DFT results

crystal; system; method; remark; result
adsorbate-free (111) surface of CoSi2 with Si/Co/Si as its top three atomic layers; "surface Co atom (bonded to 7 Si, and to Cl of the adsorbate; 0.5 Å below the adsorbate-free surface's top heavy atom; one of 2 alike) beside intact adsorbed MoCl5, adsorbate coverage of 0.91 per nm²"; r2SCAN ΔSCF on r2SCAN+rVV10 geometries; "its lab check passed, but had no case like this; at best metastable, as a reacted form is lower"; "ΔE_B(Co 2p3/2) relative to the substrate line -0.28 eV; Co 2p3/2 CLS in the initial-state approximation, relative to the substrate peak -0.10 eV; screening component of the substrate-referenced cobalt 2p3/2 binding-energy shift -0.18 eV"
clean (0001) surface of cobalt; "surface Co atom (bonded to 9 Co, and to Si and Br of the adsorbate; 0.2 Å above the adsorbate-free surface's top heavy atom) beside reacted SiBr4 (split into BrSi (on Co) and 3 × Br (on Co)), adsorbate coverage of 1.19 per nm²"; PBEsol ΔSCF on r2SCAN+rVV10 geometries; "its lab check passed, but had no case like this; other products may be lower; about the mean of a spin-split line"; ΔE_B(Co 2p3/2) relative to the substrate line -0.25 eV